| Formula | Symmetry | Case | Functional | Remark | Result |
|---|---|---|---|---|---|
| GaAs | - | B substitutional on As (BAs), optimal growth conditions for forming the defect | r2SCAN with HSE06 band edges | further charges may be stable | formation energy with Fermi level in mid gap 1.50 eV |
| Hf₂Al₃ | Fdd2 | (010) surface, outermost layer Al, subsurface Hf | r2SCAN meta-GGA | - | tensile surface stress averaged over directions 1.8 N/m |
| ScPdGa | Pnma | (101) surface, ending in Pd over Sc2Ga | r2SCAN meta-GGA | - | surface energy 1.3 J/m2 |
| CdZnSe2 | I-42d | Se on Cd's site | r2SCAN+rVV10 with HSE06 band edges | - | unpaired electrons (charge +2) 0.00; unpaired electrons (charge +1) 1; unpaired electrons (charge 0) 0.00; unpaired electrons (charge -1) 1; unpaired electrons (charge -2) 0.00 |
| CaMo₂O₄ | Fd-3m | (100) surface, outermost layer a half layer of Mo, subsurface 2 O | r2SCAN+U | - | outer atoms move out from slab middle (Mo) -0.45 Å |
| CaMg2Bi2 | P-3m1 | Al on Mg's site, in the growth that favours it most | r2SCAN+rVV10 with HSE06 band edges | - | formation energy with Fermi level in mid gap 0.62 eV |
| Y2Al | Pnma | (101) surface, ending in Y over Al and 2 Y | r2SCAN meta-GGA | - | tensile surface stress averaged over directions 0.9 N/m |
| HfSnO₄ | Cmmm | interstitial Sn (Snᵢ) | r2SCAN with HSE06 band edges | further charges may be stable | emission width at 300 K (hole capture at charge +2) 0.63 eV |
| Ni₂MnGa | I4/mmm | (112) surface, outermost layer Ni₂MnGa, subsurface Ni₂MnGa | r2SCAN meta-GGA | - | outer atoms move out from slab middle (Ni) -0.13 Å; outer atoms move out from slab middle (Mn) 0.11 Å; outer atoms move out from slab middle (Ga) 0.10 Å |
| K2RuCl6 | C2/m | (11-1) surface, ending in KCl2 over Cl, from the bulk band edges | HSE06 hybrid DFT | - | ionization energy 6.9 eV |
| K7BaY2B15O30 | R32 | F on O's site, site 18f at 0.04 0.15 0.63 | DD-RSH-CAM | - | transition level above valence band (+1/0) 7.39 eV; transition level below conduction band (+1/0) 1.68 eV; transition level above valence band (0/-1) 7.77 eV; transition level below conduction band (0/-1) 1.30 eV |
| orthorhombic CaVO₃ | - | - | r2SCAN meta-GGA | - | site moments (V) 0.81 μB |
| Sm2Zn6Ge3 | P-62m | (11-21) surface, ending in half a plane of Zn over Ge | r2SCAN meta-GGA | - | work function 4.5 eV |
| Cd₂GeSiAs₄ | I-4 | Ge on the Cd site (GeCd), Wyckoff position 2a (0, 0, 0) | r2SCAN+rVV10 with HSE06 band edges | - | unpaired electrons (charge +2) 0.00; unpaired electrons (charge +1) 1; unpaired electrons (charge 0) 0.00 |
| chalcopyrite AgAlSe₂ | - | Ag diffusing interstitially, ion charge: 1, path: the easiest that leads in all three directions | r2SCAN on a learned potential's paths | - | migration barrier in all three directions 0.07 eV |
| Ba2Sn | Pnma | interstitial H | r2SCAN with HSE06 band edges | further charges may be stable | transition level above valence band (+1/-1) 0.04 eV; transition level below conduction band (+1/-1) 0.32 eV |
| Ba2TiSnO6 | Fm-3m | Ti on Sn's site | r2SCAN with HSE06 band edges | further charges may be stable | unpaired electrons (charge +2) 0.00; unpaired electrons (charge 0) 0.00; unpaired electrons (charge -1) 1; unpaired electrons (charge -2) 2 |
| Co0.5Fe1.5MnAl | Fm-3m | random alloy | r2SCAN meta-GGA | The cell didn't keep the structure that is given, since it was strained by 9%, so its values are those of a distorted form | mean sizes of spin moments in atomic spheres (Co) 1.28 μB; mean sizes of spin moments in atomic spheres (Fe) 2.60 μB; mean sizes of spin moments in atomic spheres (Mn) 3.18 μB; mean sizes of spin moments in atomic spheres (Al) 0.13 μB |
| BiSnSbO6 | P-31c | interstitial H | r2SCAN with HSE06 band edges | - | unpaired electrons (charge +1) 0.00; unpaired electrons (charge 0) 1; unpaired electrons (charge -1) 0.00 |
| SmCrB₄ | Pbam | (100) surface, outermost layer B, subsurface B and SmCrB | r2SCAN meta-GGA | - | work function 4.2 eV |
| Zn0.933Mg0.067O | P63mc | random alloy | r2SCAN meta-GGA | - | mixing energy -1.0 meV/atom; interaction parameter -0.031 eV per shared site; density 5.53 g/cm³; volume above Vegard's law 0.0 % |
| α-NaNH₂ | Fddd | (111) surface, outermost layer H, subsurface H and N, from the bulk band edges | HSE06 hybrid DFT | - | ionization energy 5.0 eV |
| Hf₀.₅Zr₀.₅O₂ | Pbca | random substitutional alloy | HSE06 hybrid DFT | - | computed band gap with spin-orbit coupling 5.57 eV; computed least direct gap 5.78 eV; computed gap bowing 0.36 eV |
| tellurantimony (Sb₂Te₃) | - | - | r2SCAN+rVV10 | - | nearest neighbours (Sb–Te) 3.00 Å |